Calculated properties

Ag2PbSnTe4 [I-4]; PET-OMAD-S (machine-learned potential); volume 35.7 Å³/atom
LaYS3 (lanthanum yttrium sulfide) [P3m1]; PET-OMat-S (machine-learned potential); formation energy -2.07 eV/atom